Computed values

the aqueous cleavage of the Si-Si bond of SiH(OH)2-SiH3 (a cluster model of silicon) by F⁻ with NH4⁺, 3 further explicit waters, etchant at 1 mol/L, its parts already together, associative path | DLPNO-CCSD(T)/CBS//B3LYP-D4 plus ωB97M-V/SMD solvation (remark: this method missed its lab check) | overall free-energy barrier ΔG‡ (25 °C, largest climb from the reactants or any earlier minimum): 53.7 kJ/mol | common logarithm of the transition-state theory (TST) rate per bond per second with 1 molar pre-associated etchant at 25 °C: 3.4
the aqueous oxidation of the Ge-Ge bond of GeH2(GeH3)-GeH3 (a cluster model of germanium) by H2O2, 3 further explicit waters, etchant at 1 mol/L, one-step oxidation | PBE0-D3(BJ)/SMD//B3LYP-D4 (remark: this method missed its lab check; another saddle is lower in this method; ωB97M-V's barriers for Ge and SiGe are far above those from measured etch rates) | overall free-energy barrier ΔG‡ (25 °C, largest climb from the reactants or any earlier minimum): 167.7 kJ/mol | log10 k (Eyring, per bond, k in s⁻¹, 25 °C, 1 M etchant): -16.6